Calculated properties

## Ag1 Ni2 Pd1 Sn2 (space group Cmmm)
AM05 results
volume: 17 Å3/atom

## Nb1 Pd1 (space group P4/mmm)
r2SCAN+D3(BJ)-ATM+SOC results
volume: 16 Å3/atom

## HfZrS4 (space group P2/m)
r2SCAN+D3(BJ) results
density ρ: 4.830 g/cm³
avg. NN distance rNN: 2.544 Å
cell length a: 6.325 Å
length of lattice vector b: 3.653 Å
unit-cell edge length c: 12.03 Å
lattice angle β of the conventional cell: 100.1 degrees

## Mg1 Se2 Te2 Zn3 (space group P3m1)
PET-MAD-S 1.6 (machine-learned potential) results
lowest Γ-point phonon frequency excluding acoustic modes (imaginary reported as negative): 35.24 1/cm
average lattice thermal conductivity at 300 K: 8.874 W/(m·K)
lattice contribution to the thermal conductivity normal to the c axis at 300 K: 9.659 W/(m·K)
κL,c(300 K): 7.304 W/(m·K)
lattice thermal conductivity (κxx + κyy + κzz)/3 at 300 K with one isotope per element: 9.317 W/(m·K)

## 4H-zinc sulphide, +3.6% equibiaxial strain in (0001), other strain components zero
PBEsol results
avg. NN distance rNN: 2.357 Å
shortest S nearest-neighbour distance: 2.355 Å
longest S bond length in the first coordination shell: 2.385 Å

## Cu1 Pd1 Sn1 Zr1 (space group F-43m)
PBEsol results
volume: 17 Å3/atom

## TaNbRu (space group Fmm2)
RPA@r2SCAN results
mixing energy relative to Ta2Ru and Nb2Ru in the I4/mmm structure: -1.808 meV per atom

## Mo4 N3 (space group I4/mmm)
HSE06 results
density of states N(E) averaged over approximately EF ± 0.2 eV: 0.725 states/eV per atom

## Zr3Ru (space group Immm)
HSE06 results
calculated band-gap energy: 0.0 eV

## palladium dioxide (space group R-3m)
optPBE-vdW results
VRH shear modulus G: 36.08 GPa
VRH-averaged elastic modulus E: 91.53 GPa
elastic tensor component C11: 269.1 GPa
elastic tensor component C12: 75.23 GPa
elastic tensor component C13: 23.28 GPa

## Hf2CS (space group R-3m)
LDA results
formation energy: -1.4 eV per atom

## As2 Li3 Lu1 (space group P-3m1)
r2SCAN+rVV10 results
calculated band-gap energy: 0.4 eV

## IrPtSn4 (space group P4/mmm), -0.8% biaxial strain in the (001) plane
PET-OMat-S (machine-learned potential) results
elastic strain energy: 1.283 meV per atom
average in-plane stress (tensile positive): -1.100 GPa

## K1 Na2 P1 (space group Pmmn)
r²SCAN results
calculated band-gap energy: 0.7 eV

## Ga1 Si2 Zr1 (space group I4/mmm)
r²SCAN results
formation energy: -0.2 eV per atom

## Al1 Cu1 Mg2 S4 (space group I-4)
PBEsol results
VRH shear modulus G: 24.44 GPa
VRH-averaged elastic modulus E: 65.83 GPa
elastic tensor component C11: 92.50 GPa
elastic tensor component C12: 61.64 GPa
elastic tensor component C13: 62.03 GPa

## Ca1 Sn1 Zn1 (space group P63mc), P = 1 GPa
HSE06 results
lowest Γ-point phonon frequency excluding acoustic modes (imaginary reported as negative): 91.65 1/cm

## As1 Cu1 Te1 (space group Pmn21)
PBEsol results
calculated band-gap energy: 0.0 eV

## tin(IV) sulfide (space group R-3m), +1.6% (0001) biaxial strain
r2SCAN+D3(BJ) results
elastic strain energy: 5.749 meV per atom
average in-plane stress (tensile positive): 2.436 GPa

## Cd4 Mg1 S2 Se3 (space group R3m), ε_[0001] = -4.5%, uniaxial
LDA results
calculated direct gap Eg,dir: 0.747 eV

## F6 Mn1 Sn1 (space group Fm-3m)
WC results
remark: not the ground state
calculated band-gap energy: 0.8 eV

## ordered TaGe0.75Sn0.25 (space group Pm)
HISS+SOC results
calculated band-gap energy: 0.0 eV

## Mg2SeTe (space group I-42d), -1.2% biaxial strain in the (001) plane
HSE06+BSE results
n at 589 nm including e–h interaction: 2.568

## ordered InP0.75As0.25 (space group P3m1)
PBEsol results
remark: without LO-TO splitting
maximum zone-center phonon frequency (no LO-TO splitting): 326 1/cm